First-principles data

wurtzite Zn0.67Mg0.33O with Na on 4.17% of the cation sites and compensating vacancies on 2.08% of the O sites, stress-free, one quasi-random Zn30Mg16Na2O47 cell, uniform polarization reversal through the layered hexagonal structure | r2SCAN+rVV10 | average anion displacement relative to the cations: 1.161 angstrom | mean effective charge of an anion over its switching displacement: -2.01 e
lanthanum-doped Hf<sub>0.5</sub>Zr<sub>0.5</sub>O<sub>2</sub> in the polar Pca2_1 phase, La on 18.8% of cation sites with compensating V_O on 4.69% of O sites, zero stress, single Hf<sub>13</sub>Zr<sub>13</sub>La<sub>6</sub>O<sub>61</sub> SQS, single domain, axis 1 ∥ long axis, axis 3 ∥ P (fluorite reference) | r2SCAN (remark: not checked against measurements; the polar phase is strongly distorted; functionals disagree widely) | piezoelectric coefficient d<sub>33</sub>: -0.3 pm/V | d33,f piezo coefficient of a clamped thin film (c-axis direction): -1.74 pm/V
gallium arsenide, pair made of a H interstitial defect and a H interstitial defect, charge 0, Cs but nearly D2d symmetry, local vibrational mode: the 2nd highest of 4, mainly a rattling of the whole H2 molecule | r2SCAN | harmonic isotopic wavenumber shift for H → D substitution at both H sites of the defect: -205.9 1/cm | ν(H)/ν(D) (harmonic, H → D at both defect H atoms): 1.407
clean copper (111) surface, reaction [C4H10O3P]* + HfCp(NMe2)3 → NMe2* + [C4H10O3P]Hf(C5H5)(NMe2)2* (HfCp(NMe2)3 = (cyclopentadienyl)tris(dimethylamido)hafnium) at a full inhibitor layer of butylphosphonic acid (bound by BuPO3H2 → PC4H10O3* + ½ H2; 5.4 per nm²), 10 Pa gas pressure, 1.48 nm² cell | transition-state theory on optB88-vdW//r2SCAN+rVV10 (remark: not checked against measurements; a higher saddle may lie on the way; a product has no bond to the surface, and might desorb; a surface atom is drawn up, over an unknown barrier; an inhibitor lifts off the surface, over an unknown barrier; from a constrained structure, not a true saddle; the product can fall back, so it assumes a further step that takes 1 s; the true top may be higher; with estimated vibrations) | log10 of the net turnover frequency in s⁻¹ at 150 °C, neglecting competing reactions: -12.6 | log10 of the net turnover frequency in s⁻¹ at 250 °C, neglecting competing reactions: -13.2 | log10 of the net turnover frequency in s⁻¹ at 350 °C, neglecting competing reactions: -13.6
borophosphosilicate glass with three B and two P to 14 Si (modelled as Si28B6P4O75), one CH4 molecule, at one cell's lowest site, centred 3.03 Å from the nearest atom of the undisturbed glass, closest contact H to O 2.47 Å, at rest | r2SCAN+rVV10 (remark: the glass is a bond-switching model) | total Bader charge of the molecule: 0.02 e | largest bond distance within the molecule: 1.095 angstrom | maximum atomic displacement of the glass: 0.12 angstrom | E<sub>strain</sub> (glass): 0.01 eV
clean surface of InGaZnO<sub>4</sub> in the amorphous phase, Cl atom (in Cl3Si; bonded to Si, and to Zn of the surface) of reacted SiCl4 (split into Cl3Si (on O and Zn) and Cl (on Ga)), at a coverage of 0.86/nm² | r2SCAN on r2SCAN+rVV10 geometries (remark: one small patch, and a learned potential made the glass; other products may be lower) | Bader atomic charge q(Cl) in the electronic ground state: -0.71 e | net Bader charge of the core-ionized chlorine atom, core-hole charge included: 0.00 e | screening electrons gained by the adsorbate with the core hole (Bader count, which overstates charge transfer): 0.19
polar orthorhombic (Pca21) Hf0.5Zr0.5O2 with Ba on 6.25% of the cation sites and compensating vacancies on 3.12% of the O sites, stress-free, one quasi-random Hf15Zr15Ba2O62 cell | r2SCAN+rVV10 | average Bader charge per Ba atom: 1.53 e | average Bader charge per Hf atom: 2.72 e | average Bader charge per Zr atom: 2.68 e | average Bader charge per O atom: -1.35 e
polar orthorhombic Hf<sub>0.5</sub>Zr<sub>0.5</sub>O<sub>2</sub> (space group 29) with a cation-site Te fraction of 12.5%, zero external stress, random alloy modelled by one Hf<sub>14</sub>Zr<sub>14</sub>Te<sub>4</sub>O<sub>64</sub> SQS | HSE06 (remark: not checked against measurements) | a lattice parameter: 5.311 angstrom | b-axis lattice constant: 5.077 angstrom | c: 5.088 angstrom